We ran r2SCAN on HSE06 geometries on the Ru_Zr defect in monoclinic ZrO2 (charge -3, spin 1/2, about C1 symmetry, nucleus: Zr with 7 O at 2.01 to 2.30 Å and 1 Ru at 2.79 Å, 2.79 Å from the atom with the most spin) (remark: not checked against measurements; this charge is never the stable one) and found that its ⁹¹Zr quadrupole coupling constant CQ is -18.5 MHz.
When the reaction O-Sn(NMe2)3* + H2O2 → O-Sn(NMe2)2(OOH)* + HNMe2 (co-reactant's ligand exchange; following O-H* + Sn(NMe2)4 → O-Sn(NMe2)3* + HNMe2; the grafted Sn is bonded to one O of the surface) on α-cristobalite SiO2(101) with 4.9 single silanols per nm² (1.63 nm² cell) is calculated with HSE06-D3(BJ)//r2SCAN+rVV10, the vacuum-referenced LUMO level of the slab after the step and desorption of any gaseous product is -2.12 eV.
When an N atom (in C8H26N4Zr; bonded to H, 2 C and Zr; donating an H bond to O; one of 2 alike) of reacted Zr(NMe2)4 (turned into C8H26N4Zr (with H2 from the slab, on O)) on hydroxylated anatase TiO2 (001) facet with 4.7 singly coordinated OH groups per nm² (surface concentration Γ = 0.78 nm⁻²) is calculated with r2SCAN ΔSCF on r2SCAN+rVV10 geometries (remark: not checked against measurements; the real surface's full reconstruction is left out; other products may be lower), the nitrogen 1s binding energy minus that of nitrogen bonded to 2 carbon atoms and one zirconium atom in gaseous Zr(NMe2)4 is 2.13 eV, the N 1s core-level shift in the initial-state approximation, referenced to N with 2 C and one Zr as bonded neighbors in gaseous Zr[N(CH3)2]4 is 2.58 eV and the screening part of the nitrogen 1s chemical shift, ref. N bound to 2 C and Zr in gaseous TDMAZ is -0.45 eV.
We ran binary-encounter-Bethe (BEB) theory on G0W0 levels//ωB97X-D3(BJ) on gaseous MoO2F (name: fluorodioxomolybdenum) (remark: not checked against measurements) and found that its total electron ionization (EI) cross-section maximum is 8.53 Å² and its electron energy at which the ionization cross section peaks is 98 eV.
When the Cu_i defect in alpha-SnO is calculated with DD-RSH-CAM + a hydrogenic model with r2SCAN's band mass (remark: an unsure finite-size correction; a lower state may be missing; less sure for a partly filled d or f shell; the host's gap may be too wide; this method missed its lab check), the (+/0) CTL above the VBM is 0.55 eV.
When an Al_Ga-V_Ga pair in alpha-GaN (charge -2, C1 symmetry, local vibrational mode: the highest of 5 found about its light atoms, mainly a stretch of N-Al) is calculated with r²SCAN, the isotopic shift in harmonic frequency on replacing ¹⁴N with ¹⁵N at a site 1.80 Å from the defect's Al is -21.0 cm-1.
We ran optB88-vdW on rev-vdW-DF2 geometries on an ordered monolayer of the sulfonic acid C10H5F17O3S (R-SO3H → RSO3* + ½ H2, R = 1H,1H,2H,2H-perfluorodecyl) on pristine (100) face of TiN (molecular coverage 3.2 nm⁻², 2 per periodic cell) (remark: this kind of calculation missed its lab check; such changes were mostly too negative; noisy by about 0.05 eV) and found that its WF shift vs. uncoated substrate is 2.18 eV.
When the Ta_Ga defect in ordered Ga0.75Al0.25P (P-43m) (ordered alloy) is calculated with r²SCAN, the Ta–P nearest-neighbour bond length for charge +2 is 2.41 Å, the off-centre displacement of the Ta atom at charge +2 is 0.02 Å, the Ta–P nearest-neighbour bond length for charge +1 is 2.43 Å, the off-centre displacement of the Ta atom at charge +1 is 0.02 Å, the Ta–P nearest-neighbour bond length for charge 0 is 2.45 Å and the off-centre displacement of the Ta atom at charge 0 is 0.01 Å.
When the gas-phase reaction IrCp(CO)(NCMe) → IrCp(CO) + MeCN (NCMe: acetonitrile) is calculated with a collision-limit estimate on ωB97M-V//PBE0-D3(BJ) (remark: not checked against measurements; a ground state's spin is unsure), the log10 of an upper bound on the high-pressure rate constant in s⁻¹ at 200 °C is 2.2.
When a Si vacancy near the interface of HfO2/SiO2 on Si(110) (6.5 Å into the Si from interface 1, the upper (110) face of Si against SiO2, at a site bonded to 4 Si) is calculated with TASK (remark: one site in one model; a nearby site is lower; a lower state of another sort isn't counted; a broken-symmetry spin state; the same calculation in HSE06 missed its lab check), the effective Hubbard correlation energy U of the defect at charge +1 is 0.43 eV, the effective Hubbard correlation energy U of the defect at charge 0 is 0.60 eV and the effective Hubbard correlation energy U of the defect at charge -1 is 0.19 eV.
We ran HSE06 on Fe on Si's site in β-Si3N4 (P63/m) (in its lowest form at each charge) (remark: the supercell may bias an open shell's anisotropy; not checked against measurements) and found that its min eig(Pij), elastic dipole tensor, q = -1, EF − E_VBM = 0 (positive for expansion) is 9.4 eV, its P2 (principal elastic dipole components ordered P1 ≤ P2 ≤ P3, positive = expansive), q = -1, EF = E_VBM is 13.4 eV and its largest eigenvalue of the defect force-dipole tensor at charge -1, with the Fermi level at the valence band edge (positive when the defect expands the lattice) is 14.9 eV.
When the homogeneous gas-phase protolytic reaction between MoF6 and PH3 producing Mo(PH2)F5 and HF is calculated with ωB97M-V//ωB97X-D3(BJ), the Eckart transmission coefficient for the highest-energy transition state at 100 °C is 2.7, the Eckart transmission coefficient for the highest-energy transition state at 200 °C is 1.8, the Eckart transmission coefficient for the highest-energy transition state at 300 °C is 1.5 and the Eckart transmission coefficient for the highest-energy transition state at 400 °C is 1.3.
When an O_As-S_As pair in zincblende GaAs (charge +1, spin 1/2, about Cs symmetry, nucleus: Ga with 2 As at 2.48 Å and 1 S at 2.50 Å, with the most spin) is calculated with r2SCAN on HSE06 geometries (remark: this charge is never the stable one), the N↑ − N↓ in the atom's Voronoi cell is 0.413 electrons.
We ran rev-vdW-DF2 on the dissociation of adsorbed N2H4 into 2 adsorbed NH2 on Mo(110) with 7.1 preadsorbed CO per nm² (periodic surface cell of 1.12 square nanometres) (remark: this method missed its lab check on clean surfaces' barriers; any barrier to entering the layer is left out) and found that its apparent activation energy relative to the gas-phase reactant is -1.63 eV.
When a F_O-Li_Ga pair in monoclinic Ga2O3 (charge 0, spin 1/2, on the Ga site with 4 O at a mean 1.84 Å and the O site with 3 Ga at a mean 1.91 Å, about C1 symmetry, nucleus: Ga with 6 O at 1.92 to 2.08 Å, 2.02 Å from the atom with the most spin) is calculated with HSE06, the ⁶⁹Ga quadrupolar coupling constant CQ is -10.1 MHz, the electric field gradient asymmetry parameter is 0.87, the N↑ − N↓ in the atom's Voronoi cell is -0.006 electrons, the PAW-sphere s spin population of the atom is -0.003 electrons and the p contribution to the site's PAW-sphere spin magnetisation is -0.006 electrons.
When an O atom (bonded to 2 Ga and 1 Zn at 1.82 to 1.97 Å) in amorphous gallium-zinc oxide (1:1 Ga:Zn) (pristine structure from quench run 8) is calculated with LAK on r2SCAN geometries (remark: such values missed their lab check; a learned potential made the glass), the ¹⁷O quadrupolar coupling constant C_Q is 5.29 MHz.
When a C atom (in C8H19N2OW; bonded to 3 H and C; one of 6 alike) of the adsorbed product of the step O-W(NtBu)2(NMe2)* + H2O → O-W(NtBu)2(OH)* + HNMe2 (earlier: W(NtBu)2(NMe2)2 binds at O-H and loses NMe2 as HNMe2) on amorphous InGaZnO4 surface with OH at an areal density of 6.9 nm⁻² (surface concentration Γ = 0.86 nm⁻²) is calculated with r2SCAN+rVV10 (remark: one small patch, and a learned potential made the glass; the surface is metastable, as it has a lower form; the product may have lower forms), the carbon–hydrogen bond length is 1.09 Å, the internuclear distance of the carbon-carbon bond is 1.53 Å and the vertical offset Δz from the highest non-H atom of the pre-adsorption surface is 2.4 Å.
When Si on N's site with added H near the interface of Si3N4 on the polar faces of GaN (3.9 Å from the Si3N4/Ga-face GaN(0001) interface (interface 1), on the GaN side) is calculated with HSE06 (remark: one site in one model; its depth differs with its charge), the net spin magnetic moment in charge state +3 is 1 Bohr magnetons and the maximum Hirshfeld spin moment on a single atom (Ga), charge state +3 is 0.21 Bohr magnetons.
When the gas-phase dissociative electron attachment e⁻ + InMe(NEt2) → In(NEt2)⁻ + CH3 is calculated with CCSD(T)//ωB97X-D3(BJ) (remark: not checked against measurements), the thermochemical reaction threshold ΔE(0 K) is 0.62 eV.
When one He atom in TiSi2O6 (amorphous) (guest stationary in the most stable position of one cell, its centre 3.2 Å from the nearest atom of the empty glass, nearest guest–host pair He–O at 3.20 Å) is calculated with r2SCAN+rVV10 (remark: a learned potential made the glass), the He Bader charge is -0.01 e, the greatest distance moved by any atom of the glass is 0.02 Å and the distortion energy of the glass matrix is 0.00 eV.
When vacancy-mediated migration of iron in Ni2Si (Pnma) (substitutional on the Ni site, paired with a Ni vacancy, b < a < c setting) is calculated with PBEsol on r2SCAN geometries (remark: not checked against measurements), the solute–vacancy binding energy (positive = attractive) is -0.01 eV.
When the reaction O-H* + AlMe3 → O-AlMe2* + CH4 (first ligand exchange) on chlorinated α-Al2O3(0001), with 5.1 terminal Cl and 5.1 bridging OH per nm² (1.37 nm² cell) is calculated with rev-vdW-DF2//r2SCAN+rVV10 (remark: r2SCAN+rVV10 missed its lab check on barriers), the transition-state energy above the adsorbed reactants is 1.23 eV, the E(TS) − E(separated reactants) is 0.75 eV, the backward activation energy from the adsorbed product complex is 2.68 eV and the effective activation barrier E_eff (maximum height of any state above any preceding state, desorption included) is 1.23 eV.
We ran optB88-vdW//rev-vdW-DF2 on the dissociation of adsorbed CH3CH2I into adsorbed CH2CH2I and H on CH2CHCHCH2-precovered Ru(0001) (2.0 CH2CHCHCH2 per nm²) (periodic surface cell of 1.02 square nanometres) (remark: the same calculation in rev-vdW-DF2 missed its lab check on clean surfaces' barriers; an adsorbed state may be short-lived; the saddle is mainly another motion than the bond's breaking; further bonds break past the saddle; the top lies below the separated reactants or products) and found that its Ea of the reverse step, with the products adsorbed apart as the reference is -0.07 eV.
When the polar Pca2₁ phase of Hf0.5Zr0.5O2 with 12.5 cat.% Y and 6.25 cat.% Mo (zero stress, single Hf13Zr13Y4Mo2O64 SQS, lowest-energy unconstrained switching path found, 32 f.u. reversed) is calculated with PBEsol (remark: not checked against measurements; the saddle is unconfirmed), the ferroelectric switching energy barrier is 18.9 meV per formula unit.
When Na-substituted CdTe (F-43m, 3.12% Na occupancy on the Cd site, 4.5×10²⁰ cm⁻³) (periodically arranged neutral impurities, cell dimensions from r2SCAN+rVV10 for the undoped crystal, no spin-orbit interaction) is calculated with HSE06 on r2SCAN geometries (remark: this method missed its lab check), the optical bandgap increase with EF lowered rigidly in the undoped host bands to give the same hole count is 0.262 eV, the m_opt (pristine host, rigid-band model, equal hole density) is 0.593 m_e and the bare plasma energy for the same number of holes in the rigid bands of the undoped host is 1.02 eV.
When a Zn atom (bonded to 5 O at 1.97 to 2.19 Å) in amorphous 1:2:1 indium-gallium-zinc oxide (pristine structure from quench run 5) is calculated with r2SCAN with semicore states (remark: such values missed their lab check; a learned potential made the glass), the C_Q(⁶⁷Zn) is 14.4 MHz.
When beryllium substituting for silicon adjacent to vanadium substituting for silicon in 4H-SiC (4H polytype, charge 0, spin 1/2, on the hexagonal site of Si and the quasi-cubic site of Si, about C1 symmetry, nucleus: C with 4 Si at 1.89 to 1.90 Å, 2.97 Å from the atom with the most spin) is calculated with DD-PBE0 on HSE06 geometries, the isotropic ¹³C hyperfine coupling constant is 10.5 MHz, the b(¹³C) (where A∥ = a + 2b) is 7.45 MHz and the N↑ − N↓ in the atom's Voronoi cell is 0.065 electrons.
We ran r2SCAN ΔSCF on a Lu_Hf-Ti_Hf pair in m-HfO2 (charge -1, atom: O with 1 Ti at 1.83 Å, 1 Hf at 2.15 Å and 1 Lu at 2.21 Å, 1.8 Å from the defect) (remark: such values missed their lab check) and found that its O 1s XPS chemical shift vs. the equivalent site in the defect-free crystal is -0.19 eV, its O 1s binding energy minus its site-averaged value in the defect-free lattice is -0.43 eV, its initial-state component of the oxygen 1s XPS chemical shift, referenced to the same crystallographic site in the defect-free host is 0.12 eV and its final-state term of the O 1s CLS (referenced to the equivalent site in the defect-free bulk) is -0.31 eV.
We ran rev-vdW-DF2 on diffusion of the pair of substitutional S and a vacancy on Si sites in bulk C54 TiSi2 (remark: the same calculation in r2SCAN missed its lab check) and found that its energy barrier for migration is 0.81 eV.
We ran r²SCAN on an O atom (bonded to 4 In; 2.60 Å from the defect) at an O vacancy holding two H (charge +2; as one H on metal and a hydroxyl; the missing O was bonded to 4 In; nearest metals In at 2.1 Å, In at 2.3 Å, In at 2.5 Å, In at 2.6 Å and Ga at 3.3 Å) in amorphous 4:1:1 indium-gallium-zinc oxide (remark: such values missed their lab check; a learned potential made the glass) and found that its ¹⁷O quadrupolar coupling constant C_Q is -2.94 MHz and its quadrupolar asymmetry parameter ηQ is 0.88.
We ran DD-r2SCAN on Al on Y's site next to Ge on Y's site in cubic Y2O3 (Ia-3) (in its lowest form at each charge) (remark: not checked against measurements) and found that its min eig(Pij), elastic dipole tensor, q = -1, EF − E_VBM = 0 (positive for expansion) is -11.2 eV, its P2 (principal elastic dipole components ordered P1 ≤ P2 ≤ P3, positive = expansive), q = -1, EF = E_VBM is -7.0 eV and its largest eigenvalue of the defect force-dipole tensor at charge -1, with the Fermi level at the valence band edge (positive when the defect expands the lattice) is -4.5 eV.
When OH⁻-mediated Si–N bond breaking in the SiF3-N(SiH3)2 cluster model of silicon nitride in water (no additional explicit H2O molecules, 1 mol/L etchant, associative route) is calculated with r2SCAN-D4/SMD//B3LYP-D4 (remark: this method missed its lab check; with so few waters the separated reactants lie too high, so the etchant seems too reactive), the G_rel of the reactant complex (RC) at 25 °C, with the infinitely separated reactants set to zero is 13.7 kJ/mol, the free energy ΔG of the reaction intermediate referenced to infinitely separated reactants (adduct, 25 °C) is -138.8 kJ/mol, the Gibbs free energy of TS2 (Si–N bond cleavage with H transfer) relative to the separated reactants at 25 °C is -51.9 kJ/mol and the Gibbs free energy of the product complex relative to the separated reactants at 25 °C is -119.5 kJ/mol.